{"formula": "a free-standing (001) film of 6 cation layers cut from monoclinic (P21/c) Hf0.5Zr0.5O2", "case": "Hf and Zr in alternate planes, with 4 H2O taken up on each face per 27 Å² cell", "xc": "r²SCAN+rVV10", "remark": "not checked against measurements; some molecules are loosely bound and turn easily; sensitive to the arrangement of H", "average H₂O Bader charge on the termination with the lower vacuum level (species bound to 1 cation) [e]": 0.01}